Computed values

## cubic diamond (carbon), Mg(C), charge state 0, 2 unpaired spins
HSE results
remark: rough, as its spin state depends on the k-points
distance from Mg to C (the nearest C): 1.82 Å
distance from Mg to C (the 2nd to 4th nearest C): 1.85 Å